{"formula": "monoclinic ordered Ga₀.₄Al₀.₆As", "sg": "#8", "case": "(112̄0) facet, film thickness 4.0 Å", "xc": "LDA", "remark": "doubtful: it includes the strain energy of another functional's geometry", "surface energy per unit area [J/m²]": 0.72}
{"formula": "orthorhombic TaMoN₂", "sg": "#44", "case": "(100) facet, film thickness 5.8 Å", "xc": "PBEsol", "surface energy per unit area [J/m²]": 2.78}